CdAt2 in R-3m, #166
functional: HSE06
calculated Eg (direct): 2.033 eV

Zn2Hg2PbSe5 in R3m, #160
functional: HSE06
calculated electronic band gap: 0.67 eV

V6C3P in R3
functional: HSE06
remark: doubtful: it includes the strain energy of another functional's geometry
E_f: -0.55 eV atom⁻¹

PbCoRuO6 in P312, #149, -2.25% uniaxial strain parallel to [0001]
functional: PBEsol
atomic volume: 11.8 Å³ per atom

Sn2GeN in P63/mmc, #194
functional: r2SCAN
DOS near EF (about ±0.2 eV): 0.356 states/eV per atom

Ga2Al3As5 in Cm
functional: GFN1-xTB (tight binding)
B0: 62 GPa

MoMn2N in R3m, #160, +2% (11-20) biaxial strain
functional: HSE06
calculated electronic band gap: 0.00 eV

Zn2HgCdTe4 in Pmm2, #25, Pm site ordering, fraction of unlike pairs = 62%
functional: Stillinger-Weber (force field)
total energy with respect to the Pm configuration with 46% unlike-atom pairs: 1.217 meV/atom

GaHgBr4 in P-1, #2
functional: PET-OMAD-S+D3(BJ) (machine-learned potential)
atomic volume: 28.5 Å³ per atom

K3NaAu2Sb2 in Pm
functional: PBEsol
B0: 21 GPa

C6H2Br2N2O in P212121, #19, under 4 GPa
functional: r²SCAN+D3(BJ)
calculated Eg (direct): 1.864 eV

Ba2VO3H in Immm
functional: r²SCAN+rVV10
conduction-band effective mass: 2.46 m₀